* TiV2Ga3 [Cmmm], +1.2% uniaxial strain along [010]: GGA-PBEsol lowest optical phonon at the zone centre (negative if imaginary) 172.3 cm⁻¹
* Cs2KCoH6 [Fm-3m]: HSE lowest optical phonon at the zone centre (negative if imaginary) 69.98 cm⁻¹
* CsVS3 [C2221]: HSE lowest optical phonon at the zone centre (negative if imaginary) -131.8 cm⁻¹
* YSc2AlN4 [R-3m], -0.8% biaxial strain in the (10-10) plane: r²SCAN lowest optical phonon at the zone centre (negative if imaginary) 138.0 cm⁻¹
* ZnN6 [C2], -2.4% biaxial strain in the (001) plane, other dimensions held: r²SCAN lowest optical phonon at the zone centre (negative if imaginary) 48.98 cm⁻¹, mean electronic relative permittivity 3.039, long-wavelength refractive index (mean over directions) 1.743
* Ga3GeCN3 [Pm], on the lattice of Ga3SiCN3: r2SCAN+D3(BJ)-ATM lowest optical phonon at the zone centre (negative if imaginary) 140.6 cm⁻¹, mean electronic relative permittivity 5.709, long-wavelength refractive index (mean over directions) 2.389
* AlVGe [P4/nmm]: SevenNet-l3i5 (machine-learned potential) lowest optical phonon at the zone centre (negative if imaginary) 97.84 cm⁻¹
* Zr3TiP2Te4 [Pm]: HSE06+D3(BJ) lowest optical phonon at the zone centre (negative if imaginary) 82.04 cm⁻¹
* V4AlSnC2 [P-6m2]: PET-MAD-S 1.6 (machine-learned potential) lowest optical phonon at the zone centre (negative if imaginary) 98.40 cm⁻¹
* Tl2CdSnTe4 [I-42m]: r²SCAN lowest optical phonon at the zone centre (negative if imaginary) 15.07 cm⁻¹
* CuAl3As2Te2 [P-4m2]: GGA-PBEsol lowest optical phonon at the zone centre (negative if imaginary) 49.86 cm⁻¹
* Ni2InSn [Cmcm]: GGA-PBEsol lowest optical phonon at the zone centre (negative if imaginary) 39.50 cm⁻¹
* Co4Al3Si [P4/mmm]: MACE-MPA-0 (machine-learned potential) lowest optical phonon at the zone centre (negative if imaginary) 121.2 cm⁻¹
* Ba4SrTe5 [R-3m]: HSE lowest optical phonon at the zone centre (negative if imaginary) 34.86 cm⁻¹
* Cu2In [C2/c], +2.4% biaxial strain in the (010) plane, other dimensions held: CHGNet 0.3.0 (machine-learned potential) lowest optical phonon at the zone centre (negative if imaginary) -33.55 cm⁻¹
* HfVTi2S8 [P3m1]: r2SCAN+rVV10 lowest optical phonon at the zone centre (negative if imaginary) -109.9 cm⁻¹
* CdTa2O6 [C2/m]: GGA-PBEsol lowest optical phonon at the zone centre (negative if imaginary) 79.31 cm⁻¹, mean electronic relative permittivity 4.525, long-wavelength refractive index (mean over directions) 2.127
* In2SeCl4 [I4/mmm]: HSE lowest optical phonon at the zone centre (negative if imaginary) 15.12 cm⁻¹
* HfZrSnSe6 [P312]: r2SCAN+D3(BJ) lowest optical phonon at the zone centre (negative if imaginary) 43.22 cm⁻¹
* BaAg2Ge2 [I4/mmm]: rev-vdW-DF2 lowest optical phonon at the zone centre (negative if imaginary) 44.34 cm⁻¹
* K2Ag2SeTe [P-6m2]: MACE-MPA-0 (machine-learned potential) lowest optical phonon at the zone centre (negative if imaginary) 32.55 cm⁻¹
* TiS3 [Cmcm]: r2SCAN+D3(BJ) lowest optical phonon at the zone centre (negative if imaginary) 71.02 cm⁻¹
* Al2GeS [I-42d], -0.5% biaxial strain in the (110) plane: HSE lowest optical phonon at the zone centre (negative if imaginary) 99.94 cm⁻¹
* CdPdAu6 [I4/mmm], at 2 GPa: GGA-PBEsol lowest optical phonon at the zone centre (negative if imaginary) 57.42 cm⁻¹